Calculated properties

We ran r²SCAN on B4 Co2 Cr1 (space group Immm) and found that its calculated band gap Eg is 0.0 eV.